Crystal & Symmetry & Theory & Result \\
\hline
Ca2LaMn2O7 & Cmcm & r2SCAN+U & states at the Fermi level per eV per atom of its element (Ca 3d) 0.002; states at the Fermi level per eV per atom of its element (La 5d) 0.002; states at the Fermi level per eV per atom of its element (La 4f) 0.001; states at the Fermi level per eV per atom of its element (Mn 3d) 0.16; states at the Fermi level per eV per atom of its element (O 2p) 0.032 \\
Cs2Pt(CN)4Br2 & C2/c & DFT (r2SCAN) & volume 24.4 Å³ per atom \\
IrRh12Fe3 & P4/mmm & DFT (r2SCAN) & magnetic moment 0.25 μB per atom \\
Sn4PtIr3La2 & P-4m2 & DFT (r2SCAN) & hydrostatic bulk modulus 125 GPa \\
Rh4ZnIn3 & P4/mmm & DFT (r2SCAN) & resistivity times mean free path along worst axis 25.3 ×10⁻¹⁶ Ω m² \\
Mo2PuAgO8 & I-4 & DFT (r2SCAN) & nearest neighbours (Mo–O) 1.78 Å; nearest neighbours (Pu–O) 2.43 Å; nearest neighbours (Ag–O) 2.51 Å \\
Ba2Ag2ZnO2Se2 & Cmce & DFT (r2SCAN) & mean Bader basin volume (Ag) 19.9 Å³; mean Bader basin volume (Ba) 24.2 Å³; mean Bader basin volume (Zn) 11.9 Å³; mean Bader basin volume (O) 14.2 Å³; mean Bader basin volume (Se) 28.4 Å³ \\
In2La5Si & Pbam & DFT (r2SCAN) & electrons per atom (filled shells, In 5p) 2.1; band centre from the Fermi level (filled shells, In 5p) -1.16 eV; electrons per atom (filled shells, Si 3p) 2.8; band centre from the Fermi level (filled shells, Si 3p) -1.96 eV \\
AlPd2Ti2Sb & I-42d & DFT (r2SCAN) & hole mass (in the ab plane) 1.9 m_e; hole mass (along c) 2.2 m_e \\
LiCsN2H4S2O6 & P-1 & DFT (r2SCAN) & distance to the next valence band 0.00 eV \\
InLaCa2N & P4/mmm & r2SCAN+rVV10 & electrons per atom (filled shells, In 5p) 2.9; band centre from the Fermi level (filled shells, In 5p) -0.68 eV; electrons per atom (filled shells, N 2p) 4.5; band centre from the Fermi level (filled shells, N 2p) -2.11 eV \\
NiCo2 & I41/amd & DFT (r2SCAN) & colour CIELAB (L*) 82; colour CIELAB (a*) 3; colour CIELAB (b*) -1; colour CIELAB (C*) 3 \\
Bi2YLi3S6 & C2/m & r2SCAN shifted to the HSE06 gap + SOC & calculated onset above band gap 0.32 eV; onset of direct absorption at 10 per μm 2.43 eV; direct absorption at 589 nm 0.00 per μm; efficiency of an ideal solar cell 0.5 μm thick by direct absorption 13.7 % \\
Cr5Ta3N4 & P4mm & DFT (r2SCAN) & formation energy -0.75 eV per atom \\
Bi8PdSr4 & Pmm2 & r2SCAN+rVV10 & formation energy -0.69 eV per atom \\
SrCaZn2 & P4/mmm & DFT (r2SCAN) & field gradient Vzz (Sr) 2.50 ×10²¹ V/m²; field gradient's asymmetry (Sr) 0.00; quadrupole coupling size (Sr) 18.5 MHz; highest NQR line (Sr) 3.08 MHz; field gradient Vzz (Ca) -0.28 ×10²¹ V/m²; field gradient's asymmetry (Ca) 0.00 \\